First-principles data

Hf1 La1 N1 O2 in Imma, No. 74, at 2.5 gigapascals by optB88-vdW (remark: doubtful: it includes the strain energy of another functional's geometry) => enthalpy relative to the Pmma phase -60.55 meV atom⁻¹